Simulation summary

crystal	space group	method	result
CuInGa4Te8	P-42m	r²SCAN+rVV10	u$_{rms}$ of Te along c at 298 K 0.111 angstrom; r.m.s. amplitude of thermal vibration of Te transverse to the c-axis at T = 298 K 0.113 angstrom
CaTi4O8	P-1	r²SCAN+U	rms displacement of O along the a axis at 298 K 0.073 angstrom; b-axis RMS displacement of O at 298 K 0.073 angstrom; u$_{rms}$ of O along c at 298 K 0.087 angstrom
strontium dioxide	C2/c, no. 15	r2SCAN	rms displacement of Sr along the a axis at 298 K 0.089 angstrom; b-axis RMS displacement of Sr at 298 K 0.089 angstrom; u$_{rms}$ of Sr along c at 298 K 0.084 angstrom; rms displacement of O along the a axis at 298 K 0.093 angstrom; b-axis RMS displacement of O at 298 K 0.106 angstrom; u$_{rms}$ of O along c at 298 K 0.101 angstrom
C$_{4}$H$_{14}$Al$_{2}$N$_{2}$O$_{10}$P$_{2}$	P2$_{1}$/c, no. 14	r²SCAN+rVV10	rms displacement of N along the a axis at 298 K 0.137 angstrom; b-axis RMS displacement of N at 298 K 0.113 angstrom; u$_{rms}$ of N along c at 298 K 0.103 angstrom; rms displacement of H along the a axis at 298 K 0.196 angstrom; b-axis RMS displacement of H at 298 K 0.178 angstrom; u$_{rms}$ of H along c at 298 K 0.168 angstrom
Tutton salt K$_{2}$Mg(SO$_{4}$)$_{2}$·6H$_{2}$O	-	r2SCAN	rms displacement of K along the a axis at 298 K 0.158 angstrom; b-axis RMS displacement of K at 298 K 0.170 angstrom; u$_{rms}$ of K along c at 298 K 0.165 angstrom; rms displacement of Mg along the a axis at 298 K 0.124 angstrom; b-axis RMS displacement of Mg at 298 K 0.124 angstrom; u$_{rms}$ of Mg along c at 298 K 0.119 angstrom
Lu$_{2}$GeO$_{5}$	C2/c, no. 15	r2SCAN	rms displacement of O along the a axis at 298 K 0.093 angstrom; b-axis RMS displacement of O at 298 K 0.092 angstrom; u$_{rms}$ of O along c at 298 K 0.098 angstrom
Sr$_{2}$Zn$_{2}$O$_{2}$TeS	P3m1, no. 156	r2SCAN	u$_{rms}$ of Te along c at 298 K 0.102 angstrom; r.m.s. amplitude of thermal vibration of Te transverse to the c-axis at T = 298 K 0.098 angstrom; u$_{rms}$ of S along c at 298 K 0.099 angstrom; r.m.s. amplitude of thermal vibration of S transverse to the c-axis at T = 298 K 0.093 angstrom
tricalcium tellurate	P2$_{1}$/c, no. 14	r2SCAN	rms displacement of O along the a axis at 298 K 0.089 angstrom; b-axis RMS displacement of O at 298 K 0.087 angstrom; u$_{rms}$ of O along c at 298 K 0.093 angstrom
Sr$_{6}$CaSn(BO$_{3}$)$_{6}$	R-3, no. 148	r2SCAN	u$_{rms}$ of B along c at 298 K 0.077 angstrom; r.m.s. amplitude of thermal vibration of B transverse to the c-axis at T = 298 K 0.081 angstrom; u$_{rms}$ of O along c at 298 K 0.089 angstrom; r.m.s. amplitude of thermal vibration of O transverse to the c-axis at T = 298 K 0.098 angstrom
double perovskite Sr$_{2}$YOsO$_{6}$	-	r2SCAN	rms displacement of Sr along the a axis at 298 K 0.086 angstrom; b-axis RMS displacement of Sr at 298 K 0.089 angstrom; u$_{rms}$ of Sr along c at 298 K 0.087 angstrom; rms displacement of Y along the a axis at 298 K 0.061 angstrom; b-axis RMS displacement of Y at 298 K 0.061 angstrom; u$_{rms}$ of Y along c at 298 K 0.062 angstrom
Ba2Y3Si2O8F5	Pba2	r2SCAN	rms displacement of Ba along the a axis at 298 K 0.091 angstrom; b-axis RMS displacement of Ba at 298 K 0.093 angstrom; u$_{rms}$ of Ba along c at 298 K 0.093 angstrom; rms displacement of Y along the a axis at 298 K 0.066 angstrom; b-axis RMS displacement of Y at 298 K 0.066 angstrom; u$_{rms}$ of Y along c at 298 K 0.079 angstrom
Hf$_{3}$B$_{4}$	Immm, no. 71	r2SCAN	rms displacement of Hf along the a axis at 298 K 0.045 angstrom; b-axis RMS displacement of Hf at 298 K 0.047 angstrom; u$_{rms}$ of Hf along c at 298 K 0.045 angstrom; rms displacement of B along the a axis at 298 K 0.059 angstrom; b-axis RMS displacement of B at 298 K 0.062 angstrom; u$_{rms}$ of B along c at 298 K 0.064 angstrom